Calculated properties

Formula  Symmetry  System  Method  Remark  Result
CO⁺ + PtCl + 2e⁻ fragmentation channel of gas-phase PtCl(CO) under electron impact  -  -  r²SCAN-D4//ωB97X-D3(BJ)  not checked against measurements  thermodynamic threshold (T = 0 K) 16.94 eV
3C-carborundum  F-43m  Fe_Si, neutral defects at 1e20 cm⁻³  r²SCAN + T-matrix and Boltzmann transport  this method missed its lab check; may not be converged in the phonon mesh  phonon thermal conductivity kph at 300 K for a Casimir length of 20 nm 30.8 W m⁻¹ K⁻¹; phonon thermal conductivity kph at 300 K for a Casimir length of 100 nm 70.5 W m⁻¹ K⁻¹; phonon thermal conductivity kph at 300 K for a Casimir length of 1000 nm 136 W m⁻¹ K⁻¹
wurtzite Ga₀.₇₅Sc₀.₂₅N doped with 16.7% La on the cation sites  -  σ = 0, Ga₂₈Sc₁₂La₈N₄₈ SQS (one configuration), homogeneous P reversal, wurtzite → h-BN-like → inverted wurtzite  r²SCAN  not checked against measurements  activation barrier for ferroelectric switching 221.8 meV per formula unit; energy of the switched state referenced to the as-built state, dopants staying on the same sites -9.1 meV per formula unit; spontaneous polarization Ps (half the switched charge along c) 104.7 μC/cm²
W (110), bare  -  (cyclopentadienyl)tris(dimethylamido)hafnium adsorbed on a full inhibitor layer of butanal (bound by butanal → C4H7O* + ½ H2; 4.0 per nm²), at a gas pressure of 10 Pa, in a 1.48 nm² simulation cell  transition-state theory on optB88-vdW//r²SCAN+rVV10  not checked against measurements; with estimated vibrations  log10 θ_mol,eq (fractional, non-reactive) at 250 °C -8.0